We ran r²SCAN+rVV10 on tetragonal (P42/nmc) ZrO2 with Gd on 12.5% of the cation sites, Ce on 6.25% of the cation sites and compensating vacancies on 3.12% of the O sites (stress-free, one quasi-random Zr26Gd4Ce2O62 cell) and found that its Bader charge of Gd (average) is 2.22 e, its Bader charge of Zr (average) is 2.69 e, its Bader charge of Ce (average) is 2.41 e and its Bader charge of O (average) is -1.35 e. We ran r²SCAN+rVV10 on polar o-HfO<sub>2</sub> with 6.25% of the cations replaced by Gd and 1.56% of the O sites left vacant as compensation ((001) film, +2% epitaxial strain, one Hf<sub>30</sub>Gd<sub>2</sub>O<sub>63</sub> SQS supercell) and found that its Bader charge of Gd (average) is 2.20 e, its Bader charge of Hf (average) is 2.73 e and its Bader charge of O (average) is -1.37 e. When gadolinium-doped Hf<sub>0.5</sub>Zr<sub>0.5</sub>O<sub>2</sub>, monoclinic P21/c polymorph, 6.25% cation-site substitution, 1.56% of O sites vacant as compensation (ε<sub>xx</sub> = ε<sub>yy</sub> = -1% referred to the polar phase's (001) plane, this phase's own lowest-energy orientation, one SQS realization, Hf<sub>15</sub>Zr<sub>15</sub>Gd<sub>2</sub>O<sub>63</sub>) is calculated with r²SCAN+rVV10, the Bader charge of Gd (average) is 2.19 e, the Bader charge of Hf (average) is 2.71 e, the Bader charge of Zr (average) is 2.67 e and the Bader charge of O (average) is -1.35 e. When antipolar orthorhombic (Pbca) HfO2 with Gd on 12.5% of the cation sites, Ce on 6.25% of the cation sites and compensating vacancies on 3.12% of the O sites (stress-free, one quasi-random Hf26Gd4Ce2O62 cell) is calculated with r²SCAN+rVV10, the Bader charge of Gd (average) is 2.21 e, the Bader charge of Hf (average) is 2.72 e, the Bader charge of Ce (average) is 2.40 e and the Bader charge of O (average) is -1.36 e. When charge-compensated Gd-doped tetragonal ZrO<sub>2</sub> (P42/nmc) with Gd on 6.25% of cation sites and vacancies on 1.56% of O sites (ε<sub>xx</sub> = ε<sub>yy</sub> = -3% referred to the polar phase's (001) plane, this phase's own lowest-energy orientation, one SQS realization, Zr<sub>30</sub>Gd<sub>2</sub>O<sub>63</sub>) is calculated with r²SCAN+rVV10, the Bader charge of Gd (average) is 2.21 e, the Bader charge of Zr (average) is 2.69 e and the Bader charge of O (average) is -1.35 e. When (Gd,Ga):ZrO<sub>2</sub>, tetragonal P42/nmc, 6.25% Gd plus 6.25% Ga cation-site substitution with compensating vacancies on 3.12% of O sites (0 GPa, Zr<sub>28</sub>Gd<sub>2</sub>Ga<sub>2</sub>O<sub>62</sub> quasirandom supercell, single configuration) is calculated with r²SCAN+rVV10, the Bader charge of Gd (average) is 2.23 e, the Bader charge of Zr (average) is 2.69 e, the Bader charge of Ga (average) is 1.99 e and the Bader charge of O (average) is -1.35 e.